Formula; Theory; Remark; Ea from the adsorbed reactant [eV]
surface reaction CH₂CHCHC_ads → CHCHCHC_ads + H_ads on single-crystal Ru(10-11); rev-vdW-DF2; this method missed its lab check; 0.37
dissociation step *SiH₂OH → *SiH₂ + *OH on the (321) facet of Mo; optB88-vdW//rev-vdW-DF2; the same calculation in rev-vdW-DF2 missed its lab check; 0.36